Calculated properties

Calculations on Sc2IrCu in Fm-3m with DFT-PBEsol yield a compression modulus of 138 GPa. With DFT-PBEsol, we obtain for Ta₃Ru₄Zn in R3̄m (lattice fixed to that of V₃Ru₄Zn) a compression modulus of 452 GPa. With PET-OMat-S (machine-learned potential), we obtain for CoPdCu₄Zn₆ in I4/mmm a compression modulus of 119 GPa. Calculations on Sr₄MgS₅ in I4/mmm with PET-OMat-S (machine-learned potential) yield a compression modulus of 50 GPa. Calculations on RbLiMgSe₂ in I4̄m2 with SevenNet-0 (machine-learned potential) yield a compression modulus of 20 GPa. With BEEF-vdW, we obtain for Cu₇Ag in Fm3̄m a compression modulus of 112 GPa. With DFT-r2SCAN, we obtain for kesterite CZSiS a compression modulus of 86 GPa. With DFT-HSE06, we obtain for Nb₇Ge in Pm3̄ a compression modulus of 184 GPa. Calculations on Rb₂CaMgSb₂ in P4̄m2 with optB88-vdW yield a compression modulus of 22 GPa. With rev-vdW-DF2, we obtain for As₂STe₂ in R3̄m a compression modulus of 37 GPa. With PET-OMat-S (machine-learned potential), we obtain for Li8In in I4/mmm (remark: doubtful: it relaxed to a cell whose proportions differ from the given one's by over 8%) a compression modulus of 17 GPa. Calculations on Ni₄Ag₃In₃ in P2/m with DFT-r2SCAN yield a compression modulus of 111 GPa. With MACE-MPA-0 (machine-learned potential), we obtain for ScTiCoZn in P4mm a compression modulus of 99 GPa. With DFT-PBEsol, we obtain for RePd₂Co in I4/mmm a compression modulus of 282 GPa. Calculations on VCoGe in P4/nmm with PET-OMat-S (machine-learned potential) yield a compression modulus of 135 GPa. With DFT-HSE06, we obtain for Ti5Nb4Ir in P4/mmm (on the lattice of Ti5Mo4Ir) a compression modulus of 211 GPa. Calculations on Ag₄InSn₂Sb in Pmm2 with PET-OMat-S (machine-learned potential) yield a compression modulus of 58 GPa. Calculations on Al3PAs2 in I-4m2 with GFN1-xTB (tight binding) yield a compression modulus of 68 GPa. With PET-OMat-S (machine-learned potential), we obtain for MnCoFe₂Ni₂ in P2/m a compression modulus of 82 GPa. Calculations on Be₂HgSSe₂ in Cmc2₁ with MACE-MPA-0 (machine-learned potential) yield a compression modulus of 69 GPa. Calculations on V₃W₄ in R3̄ with PET-OMAD-S (machine-learned potential) yield a compression modulus of 244 GPa. With SevenNet-l3i5 (machine-learned potential), we obtain for CrPd₃Rh₅ in Imm2 a compression modulus of 209 GPa. Calculations on L12 Ni₃Fe in Pm3̄m with SevenNet-l3i5 (machine-learned potential) yield a compression modulus of 197 GPa. Calculations on Cs2KAsF6 in Fm-3m with DFT-PBEsol yield a compression modulus of 36 GPa.